Simulation summary

Formula  System  Method  Mean-square total spin ⟨S²⟩ at a distance of 0.7 Å  Mean-square total spin ⟨S²⟩ at a distance of 0.8 Å  Mean-square total spin ⟨S²⟩ at a distance of 0.9 Å  Mean-square total spin ⟨S²⟩ at a distance of 1 Å  Mean-square total spin ⟨S²⟩ at a distance of 1.1 Å  Mean-square total spin ⟨S²⟩ at a distance of 1.2 Å
two-atom system of uncharged Ni and Cs in free space  lowest state identified, spin-unrestricted SCF  scalar-relativistic r2SCAN  0.75  0.76  0.76  0.76  0.75  0.75